Computed values

Formula & System & Functional & Remark & Energy relative to the polar phase [meV per 4-atom cell] \\
\hline
an SnS-type monolayer of SnSiSe2 (Si and Se above, Sn and Se below) & in a form with no polar shift, on its own relaxed lattice & r2SCAN meta-GGA & not checked against measurements; the gap closes away from the polar form, so it's sensitive to the k-mesh & 277.25 \\
single layer of SnS-type GeSe & at +4% strain along the zigzag axis with the other axis held, in a form that is relaxed from a start with the two planes slid opposite ways, and the metals close together between the chalcogens, on the polar form's lattice & r²SCAN+rVV10 & not checked against measurements & -49.23 \\
single layer of SnS-type GeS & at -4% biaxial strain, in a form that is relaxed from a start with the two planes slid opposite ways, and the metals close together between the chalcogens, on the polar form's lattice & DFT (PBEsol) & not checked against measurements & 68.20 \\
monolayer SiGeSe2 in the SnS structure, Si and Se on top, Ge and Se at the bottom & paraelectric phase, on the ferroelectric lattice & HSE06 on r²SCAN+rVV10 geometries & not checked against measurements & 896.77 \\
single layer of SnS-type GeTe & in a form that is relaxed from a start with the two planes slid opposite ways, and the metals close together between the chalcogens, on the polar form's lattice & DFT-LDA & not checked against measurements; the gap closes, so it's sensitive to the k-mesh & 150.68 \\